Computed values

Si2N2O (Cmc2_1), oxygen–silicon divacancy, charge -3, spin 1/2, about C1 symmetry, nucleus: O with 2 Si at 1.63 Å, 4.28 Å from the atom with the most spin by DFT-HSE06 => isotropic ¹⁷O HFCC -3.91 MHz, uniaxial hyperfine constant b of the oxygen-17 nucleus (A∥ = a + 2b) -0.73 MHz, ¹⁷O nuclear quadrupole coupling e²Qq/h -5.51 MHz, electric field gradient asymmetry parameter 0.05, net spin within the atom's Voronoi cell 0.005 electrons, site-projected net spin of p character (PAW sphere) 0.003 electrons
elementary step cyclo[C(CH(CH3)2)CH2CH2C(CH3)CHCH]* -> cyclo[C(CH(CH3)2)CHCH2C(CH3)CHCH]* + H* on the Ru(10-11) surface by RPBE//rev-vdW-DF2 => barrier height from the adsorbed reactant to the transition state 0.04 eV, ETS relative to the gas-phase reactant -0.43 eV
a shorted capacitor of wurtzite GaN (0001) between Zr-ended ZrB2(0001) electrodes, 8 cation planes thick, AlB2-type ZrB2 strained to fit the film, abrupt single-domain model by r2SCAN+rVV10 (remark: not checked against measurements; carriers spilled into the film in r2SCAN+rVV10, so barriers and fields reflect a pinned band edge, not the interface) => fraction of the bulk out-of-plane polarization retained at the center of the film 103 %
gas-phase reaction Ti(NMe2)4(PH3) → Ti(NMe2)4 + PH3 by ωB97M-V//PBE0-D3(BJ) (remark: not checked against measurements; a ligand is only loosely held) => reaction enthalpy for bond cleavage at 298 K 11.5 kJ/mol, Gibbs free energy of reaction at 298 K and 1 bar -25 kJ/mol, Gibbs free energy of reaction at 500 K and 1 bar -52 kJ/mol, Gibbs free energy of reaction at 700 K and 1 bar -77 kJ/mol